## Fe6GaAl5 (space group Cmmm), (010) surface
RPBE results
DFT (RPBE) adsorption energy for N*: -0.67 eV

## GdMn$_{2}$Ge$_{2}$ (space group I4/mmm), (103) surface plane
RPBE results
DFT (RPBE) adsorption energy for N*: 0.11 eV

## SrGaAs (space group P3m1), (11-20) surface
RPBE results
DFT (RPBE) adsorption energy for N*: 0.98 eV

## NaTl (space group P63/mmc), (0001) surface
RPBE results
remark: relaxed again to a volume 13% larger than its try's
DFT (RPBE) adsorption energy for N*: 2.25 eV

## MoSb$_{2}$Se (space group P2$_{1}$/c), (001) surface plane
RPBE results
DFT (RPBE) adsorption energy for N*: 1.61 eV

## HoNiSi$_{2}$ (space group Cmcm), (131) surface plane
RPBE results
DFT (RPBE) adsorption energy for N*: -0.72 eV

## Eu$_{3}$Pb$_{7}$ (space group Cmmm), (010) surface plane
RPBE results
DFT (RPBE) adsorption energy for N*: 0.93 eV

## Hf$_{3}$ZrO (space group C2/m), (001) surface plane
RPBE results
DFT (RPBE) adsorption energy for N*: -3.03 eV

## LiBa$_{3}$N (space group C2/m), (100) surface plane
RPBE results
DFT (RPBE) adsorption energy for N*: -0.62 eV

## ScNi$_{3}$Ga$_{2}$ (space group P6$_{3}$/mmc)
RPBE results
remark: −1.07 eV on another face
DFT (RPBE) adsorption energy for N*: 0.45 eV

## Sc3Mn2Ga6 (space group Pnma), (011) surface
RPBE results
DFT (RPBE) adsorption energy for N*: -1.51 eV

## Hf$_{2}$Cu$_{2}$Ga$_{3}$ (space group Cmcm), (112) surface plane
RPBE results
DFT (RPBE) adsorption energy for N*: -1.60 eV

## NbMnP (space group Pnma), (210) surface plane
RPBE results
DFT (RPBE) adsorption energy for N*: -1.09 eV

## ZrWMo (space group Imma)
RPBE results
remark: −2.50 eV and −2.46 eV on other faces
DFT (RPBE) adsorption energy for N*: -1.94 eV

## Mn7Fe (space group Fm-3m), (111) surface, slab: large
RPBE results
remark: relaxed again into space group I4/mmm, with a volume 12% smaller than its try's
DFT (RPBE) adsorption energy for N*: -1.43 eV

## Dy$_{3}$Sb$_{2}$Te (space group Immm)
RPBE results
DFT (RPBE) adsorption energy for N*: 0.54 eV

## Sr$_{3}$GaO (space group Pm$\bar{3}$m), (100) surface plane
RPBE results
DFT (RPBE) adsorption energy for N*: -0.77 eV

## CeRhCd$_{2}$ (space group Cmcm), (110) surface plane
RPBE results
DFT (RPBE) adsorption energy for N*: -1.05 eV

## ScTi3N4 (space group Cmmm), (001) surface
RPBE results
DFT (RPBE) adsorption energy for N*: -1.50 eV

## YRhZn$_{2}$ (space group Cmcm), (010) surface plane
RPBE results
DFT (RPBE) adsorption energy for N*: -0.61 eV

## Ti$_{2}$Re (space group P$\bar{3}$m1)
RPBE results
remark: −2.56 eV on another face
DFT (RPBE) adsorption energy for N*: -2.07 eV

## ScZr$_{2}$Ni (space group Cmcm), (010) surface plane
RPBE results
DFT (RPBE) adsorption energy for N*: -2.57 eV

## TmCoC$_{2}$ (space group Amm2), (100) surface plane
RPBE results
DFT (RPBE) adsorption energy for N*: 0.06 eV

## Sc$_{4}$As$_{3}$Se (space group Cmmm), (010) surface plane
RPBE results
DFT (RPBE) adsorption energy for N*: 0.79 eV